Calculated properties

InPdZr [P63/mmc, no. 194] was studied in DFT (r2SCAN), where its nearest-neighbour Pd–In distance equals 2.74 Å and its nearest-neighbour Zr–Zr distance equals 2.91 Å.